DFT results

According to r²SCAN, the scandium-tungsten pair (Sc$_{\mathrm{Hf}}$–W$_{\mathrm{Hf}}$) in monoclinic HfO$_2$ [P2$_1$/c, no. 14] (in its lowest form at each charge) (remark: the supercell may bias an open shell's anisotropy; not checked against measurements) has a lowest principal value of the elastic dipole tensor for q = -1, E$_F$ = E$_{VBM}$ (positive = expansive) of -5.6 eV, an intermediate principal value of the elastic dipole tensor (positive = expansive) for charge state -1, Fermi level at the VBM of -3.8 eV and a largest principal value of the elastic dipole tensor in charge state -1 with the Fermi level at the VBM (positive for lattice expansion) of 1.2 eV.

According to HSE06, the magnesium-manganese pair (Mg$_{\mathrm{Ga}}$–Mn$_{\mathrm{Ga}}$) in wurtzite GaN [P6$_3$mc, no. 186] (in its lowest form at each charge) (remark: not checked against measurements) has a minimum principal component of the elastic dipole tensor for q = 0 (positive = expansive) of -0.8 eV, a P$_2$ (q = 0), elastic dipole tensor eigenvalue with P$_1$ ≤ P$_2$ ≤ P$_3$ (positive for expansion) of 1.5 eV and an elastic dipole tensor, max. principal value (q = 0, > 0 for expansion) of 7.2 eV.

At the PBEsol level, an interstitial tin atom (Sn$_{\mathrm{i}}$) in theta-Al$_2$O$_3$ [C2/m, no. 12] (in the lowest form on its migration path) (remark: a rival form or path lies close; not checked against measurements) shows a minimum principal component of the elastic dipole tensor for q = 0 (positive = expansive) of 16.7 eV, a P$_2$ (q = 0), elastic dipole tensor eigenvalue with P$_1$ ≤ P$_2$ ≤ P$_3$ (positive for expansion) of 31.3 eV and an elastic dipole tensor, max. principal value (q = 0, > 0 for expansion) of 51.6 eV.

At the r²SCAN level, the boron-tin pair (B$_{\mathrm{C}}$–Sn$_{\mathrm{C}}$) in cubic diamond (C) (in its lowest form at each charge) shows a lowest principal value of the elastic dipole tensor for q = +1, E$_F$ = E$_{VBM}$ (positive = expansive) of 34.6 eV, an intermediate principal value of the elastic dipole tensor (positive = expansive) for charge state +1, Fermi level at the VBM of 55.0 eV and a largest principal value of the elastic dipole tensor in charge state +1 with the Fermi level at the VBM (positive for lattice expansion) of 55.0 eV.